HISS run on monoclinic HfO2 (P21/c), C_O-v_O, on the O site with 4 Hf neighbours at a mean 2.20 Å and the O site with 3 Hf neighbours at a mean 2.08 Å, net spin 1 μB at charge -1 and 0 μB at charge -2, in a metastable form at charge -2 (remark: such barriers missed their lab check, and real ones can be far lower) finished: classical capture barrier from the configuration-coordinate curves (electron capture at charge -1) = 0.00 eV, Marcus capture barrier (electron capture at charge -1) = 0.00 eV